Calculated properties

Crystal, Symmetry, Case, Theory, Remark, Result
zinc-blende InP, "F-43m, no. 216", "(V(P) + Be(In)) complex, lowest formation energy configuration for each q", DFT-HSE06, -, "algebraically smallest eigenvalue of P_ij, the elastic dipole tensor, in the 0 charge state (positive if the crystal expands) -19.3 eV; intermediate eigenvalue of the elastic dipole tensor in charge state 0 (positive for lattice expansion) -12.4 eV; largest eigenvalue of the defect force-dipole tensor at charge 0 (positive when the defect expands the lattice) -5.2 eV"
α-cristobalite SiO2(101) slab with single (Q3) silanols at a coverage of 4.9 nm⁻², -, "C atom (in C3H9O3Si; bonded to 3 H and Si; one of 2 alike) of the adsorbed product of the step O-SiMe3* + O3 → O-SiMe2(CH2-OOOH)* (earlier: SiMe3(NMe2) binds at O-H and loses NMe2 as HNMe2), θ = 0.61 nm⁻²", HSE06 ΔSCF on r²SCAN+rVV10 geometries, not checked against measurements; the product may have lower forms, binding-energy offset of the C 1s XPS peak from that of C bonded to 3 H and one Si in gas-phase N-(trimethylsilyl)dimethylamine 0.03 eV
V2AlC, P63/mmc, "Fe migration by the vacancy mechanism, on Al's site, paired with a vacancy of Al", optB86b-vdW on r²SCAN geometries, the same calculation in r2SCAN missed its lab check, diffusion activation energy at constant vacancy concentration 0.97 eV
a free-standing (001) film of 6 cation layers cut from polar orthorhombic (Pca21) Hf0.5Zr0.5O2, -, "polar axis c, Hf and Zr in alternate planes, with 1 HCl taken up on each face per 26 Å² cell, faces named by its polarization as cut", r²SCAN on r²SCAN+rVV10 geometries, "not checked against measurements; the film left that phase as it relaxed, and what it became depends on the search", "slab energy in excess of the bulk crystal and free HCl at 0 K, divided by the total area of both surfaces 0.316 J/m^2; total energy referenced to the bulk monoclinic (P21/c) crystal and isolated HCl molecules at T = 0 K 142.4 meV per cation"
cubic La2O3, "Ia-3, no. 206", "Hf(La), site 8a, first shell 6 × O at 2.45 Å on average, μ_i = μ_i(elemental)", DFT-HSE06, a hybrid suits this metal reservoir poorly; not checked against measurements, ΔE_f(q = 0) with the Fermi energy at the VBM 1.25 eV
amorphous porous organosilicate (SiCOH) with a 2:3 molar ratio of methyl groups to silicon (Si27C18O45H54 structural model), -, "reaction Si-CH3 + HBr → Si-Br + CH4 of one molecule with one Si-CH3 bond, a single typical 1.84 Å bond between the attacked Si (bound to 3 O, 1 C) and the leaving C (bound to 3 H, 1 Si, angles to the bond 110°, 111°, 112°)", r²SCAN on r²SCAN+rVV10 geometries, "barely checked against measurements; the glass is a bond-switching model; probably about 0.2 eV too low, to judge by coupled cluster on molecules", transition state energy E_TS (referenced to the free gas and pristine glass) 1.71 eV; transition-state energy above the molecule's lowest state beside the bond 1.92 eV
B-Nb2O5, -, "Fe(Nb), at the chemical-potential limit giving the lowest formation energy, Δμ(Fe) = -2.62 eV, Δμ(Nb) = -7.36 eV (elemental references)", r²SCAN with HSE06 band edges, not checked against measurements, ΔE_f(q = -2) with the Fermi energy at the VBM 6.01 eV; ΔE_f(q = -3) with the Fermi energy at the VBM 9.58 eV; formation energy with the Fermi level at midgap 1.95 eV
diffusion of the pair of substitutional Ag and a vacancy on Si sites in bulk C11b WSi2, -, -, DFT-r2SCAN, not checked against measurements, migration energy (E_m) 0.82 eV
Cl substituting for Al at the Σ3 (111)[1-10] symmetric tilt grain boundary in CsCl-type IrAl, -, one solute atom per 0.62 nm², RPBE, not checked against measurements, "minimum segregation energy over all sites, relative to a substitutional site in bulk IrAl (negative if bound) -1.44 eV"
rock-salt MgO, -, "(Ti(Mg) + Al(Mg)) complex, charge +1, spin 1, about C2v symmetry, nucleus: O with 6 Mg at 2.10 Å, 4.71 Å from the atom with the most spin, mean of 2 alike", DFT-HSE06, -, ¹⁷O hyperfine coupling (A_xx + A_yy + A_zz)/3 -0.43 MHz; anisotropic ¹⁷O hyperfine coupling constant b (A∥ = a + 2b) -0.13 MHz; e²qQ/h for ¹⁷O 0.14 MHz; EFG asymmetry parameter η 0.13; site spin magnetisation (Voronoi-cell integration) 0.001 electrons
"amorphous multicomponent oxide with In, Ga and Zn cations in a mole ratio of 1:4:1", -, "O atom (of a hydroxyl; neighbours Ga at 1.89 Å (which has 3 O), In at 2.22 Å (6 O); H at 0.983 Å; 0.98 Å from the defect) at an O vacancy holding two H (charge +2; as one H on metal and a hydroxyl; the missing O was bonded to 3 Ga; nearest metals Ga at 1.5 Å, Zn at 2.9 Å, Ga at 3.0 Å, Ga at 3.0 Å and Ga at 3.0 Å)", HSE06 ΔSCF on r²SCAN geometries, "a learned potential made the glass; includes a lasting rearrangement of the glass; without the cell's charged background, about 0.2 eV higher per unit of positive charge", ΔBE(O 1s) relative to the O mean in the defect-free film 0.90 eV
diamond cubic Si, "Fd-3m, no. 227", "(C(i) + Pt(Si)) complex, lowest formation energy configuration for each q", DFT-r2SCAN, -, "relaxation volume (charge state -1, electron reservoir at the VBM) 0.7 Å3; relaxation volume ΔV_rel of the -1 charge state, Fermi energy at the conduction band edge 3.5 Å3; biaxial strain coefficient of the defect formation energy ((001) plane, tensile positive), lowest value over all orientations, charge state -1, Fermi energy at the valence-band edge -141 meV/%; maximum dE_f/dε over defect orientations for biaxial tensile strain in the (001) plane, q = -1, E_F at the VBM 265 meV/%; rate of change of the formation energy with uniaxial-stress tensile strain along [110], q = -1, Fermi energy at the valence band edge, lowest value over orientations -108 meV/%; max ∂E_form/∂ε for [110] uniaxial stress, tension positive, maximum taken over orientations, charge state q = -1, ε_F = VBM 138 meV/%"